## the reaction dmap* → CH3N(CH3)CHCH(CH3)O* + H* on Ni/Si-terminated NiSi(111), dmap: 1-dimethylamino-2-propoxide
rev-vdW-DF2 results
remark: not checked against measurements
reaction energy relative to isolated adsorbed species, without coadsorbate interactions: -0.31 eV

## OH-covered Cu2O(100) (5.6 bridging OH per nm²), a model for native Cu oxide, reaction Mo(cht)(CO)3 → C10H7MoO3* + H* (by C-H scission; Mo(cht)(CO)3 = tricarbonyl(cycloheptatriene)molybdenum), 1.43 nm² supercell
r2SCAN+rVV10 results
remark: not checked against measurements
E(adsorbed products) − E(separated reactants): 0.27 eV

## bare W(110), reaction [C4H12NSi]* + Mo(NtBu)2(NMe2)2 → NMe2* + [C4H12NSi]Mo(NtBu)2(NMe2)* (Mo(NtBu)2(NMe2)2 = bis(tert-butylimido)bis(dimethylamido)molybdenum) at a full inhibitor layer of bis(dimethylamino)dimethylsilane (bound by SiMe2(NMe2)2 → SiC4H12N* + C2H6N*; 1.3 per nm²), 1.48 nm² cell
r2SCAN+rVV10 results
remark: not checked against measurements
E(adsorbed products) − E(separated reactants): 0.28 eV

## reaction Al(N(CH3)2)(CH3)2* → Al(CH3)2* + N(CH3)2* on Mo(110)
rev-vdW-DF2 results
remark: this method puts whole depositions too far uphill
reaction energy relative to isolated adsorbed species, without coadsorbate interactions: -0.02 eV

## SiBr3CH3* → SiBr3* + CH3* on Si-terminated C54-TiSi2(111)
rev-vdW-DF2 results
remark: not checked against measurements
reaction energy relative to isolated adsorbed species, without coadsorbate interactions: -0.37 eV

## the reaction CHNH2* → CNH2* + H* on Ru(10-15)
r2SCAN+rVV10//rev-vdW-DF2 results
remark: not checked against measurements
reaction energy relative to isolated adsorbed species, without coadsorbate interactions: -0.69 eV

## OH* → H* + O* on Si-terminated NiSi2(111)
optB88-vdW//rev-vdW-DF2 results
remark: not checked against measurements
reaction energy relative to isolated adsorbed species, without coadsorbate interactions: 0.68 eV

## surface reaction Ir(CH2CHCH)(CO)3_ads → Ir(CO)3_ads + CH2CHCH_ads over Ir(111)
rev-vdW-DF2 results
remark: this method puts whole depositions too far uphill
reaction energy relative to isolated adsorbed species, without coadsorbate interactions: -0.57 eV

## Si(001)-(2×1), bare except at the reaction site, reaction AsH* → As* + H* (decomposition of an adsorbed fragment; the group's H moves to a surface Si atom that is two bonds from its site) bridging the two atoms of one dimer (Si and Si), 2.36 nm² surface cell
RPBE//r2SCAN+rVV10 results
remark: not checked against measurements; its electronic state is in doubt; the path was followed in a higher electronic state
energy change of the reaction: -0.10 eV

## reaction P2* → 2 P* on Si-terminated Mo3Si(110)
optB88-vdW//rev-vdW-DF2 results
remark: not checked against measurements; a bond is so stretched that an adsorbate may be little more than its pieces
reaction energy relative to isolated adsorbed species, without coadsorbate interactions: -0.22 eV

## amorphous HfO2 with 6.7 OH/nm², reaction O-H* + Ru(EtCp)2 → O-Ru(EtCp)* + EtCpH (Ru(EtCp)2 = bis(ethylcyclopentadienyl)ruthenium) at a full inhibitor layer of bis(dimethylamino)dimethylsilane (bound by SiMe2(NMe2)2 + H* → SiC4H12N* + C2H7N; 1.7 per nm²), 1.19 nm² supercell
HSE06-D3(BJ)//r2SCAN+rVV10 results
remark: not checked against measurements; a surface atom is drawn up, over an unknown barrier; one patch of a glass that a learned potential made
E(adsorbed products) − E(separated reactants): 2.63 eV

## bare (111) face of copper, reaction triazole → C2H2N3* + H* (by N-H scission; triazole = 1,2,4-triazole), 0.88 nm² supercell
RPBE//r2SCAN+rVV10 results
remark: not checked against measurements
E(adsorbed products) − E(separated reactants): 0.11 eV

## reaction cyclo[CH2CH2CH2CH2CH2CH]* → cyclo[CH2CH2CH2CH2CHCH]* + H* on Mo/N-terminated β-Mo2N(001)
r2SCAN+rVV10//rev-vdW-DF2 results
remark: not checked against measurements
reaction energy relative to isolated adsorbed species, without coadsorbate interactions: -0.15 eV

## amorphous MoO3 with 4.1 OH per nm² (a model of molybdenum's native oxide), reaction O-H* + HfI4 → O-HfI3* + HI, 1.46 nm² cell
HSE06-D3(BJ)//r2SCAN+rVV10 results
remark: not checked against measurements; a structure isn't fully relaxed; one patch of a glass that a learned potential made
overall reaction energy, separated reactants to separated products: -0.77 eV
byproduct desorption energy, E_des: 0.67 eV

## a-Si3N4 slab terminated by NH2 (4.3 nm⁻²) and NH (4.3 nm⁻²), reaction [C4H11N]* + MoO2Cl2 → [C4H11N]·MoO2Cl2 at a full inhibitor layer of butylamine (bound by BuNH2 → C4H11N*; 1.7 per nm²), 1.16 nm² supercell
r2SCAN+rVV10 results
remark: not checked against measurements; its edge-sharing tetrahedra may be unusually reactive; one patch of a glass that a learned potential made; the slab has a lower form
E(adsorbed products) − E(separated reactants): -1.55 eV
overall reaction energy, separated reactants to separated products: -0.37 eV

## reaction cyclo[CCHCHCHCHCHCHCH]* → CHCHCHCHCCHCHCH* on Al-terminated θ-CuAl2(001)
RPBE//rev-vdW-DF2 results
remark: not checked against measurements
reaction energy relative to isolated adsorbed species, without coadsorbate interactions: -0.19 eV

## Rh(111) surface, no adsorbates or surface termination groups, reaction Me* + H* → CH4 (ligand's removal by adsorbed hydrogen; following CH4 → Me* + H*), 0.99 nm² surface cell
r2SCAN+rVV10 results
remark: not checked against measurements; r2SCAN+rVV10's magnetism here may be an artefact; the reference surface isn't in its lowest form
energy of reaction to the separated products: 0.25 eV
reaction energy, final state = products on the surface before desorption: 0.03 eV
E_des (product): 0.22 eV

## TiN(100) (clean surface), reaction hexyne → C6H10* (in which its C bonds to the surface's N; hexyne = 3-hexyne), 1.16 nm² supercell
r2SCAN+rVV10 results
remark: not checked against measurements
E(adsorbed products) − E(separated reactants): -0.85 eV

## amorphous Al2O3 with 7.2 OH/nm², reaction O-[C4H12NSi]* + MoF6 → O-MoF5* + [C4H12NSi]F at a full inhibitor layer of bis(dimethylamino)dimethylsilane (bound by SiMe2(NMe2)2 + H* → SiC4H12N* + C2H7N; 1.8 per nm²), less one molecule per cell,, 1.11 nm² supercell
rev-vdW-DF2//r2SCAN+rVV10 results
remark: not checked against measurements; one patch of a glass that a learned potential made; other bonds change too; the slab has a lower form
E(adsorbed products) − E(separated reactants): -1.31 eV
overall reaction energy, separated reactants to separated products: -0.61 eV

## reaction Al(CH3CH(CH3)O)(CH3)2* → Al(CH3CH(CH3)O)(CH3)* + CH3* on Al-terminated γ-TiAl(110)
r2SCAN+rVV10//rev-vdW-DF2 results
remark: this method puts whole depositions too far uphill; the slab's lower magnetic state isn't used
reaction energy relative to isolated adsorbed species, without coadsorbate interactions: 0.13 eV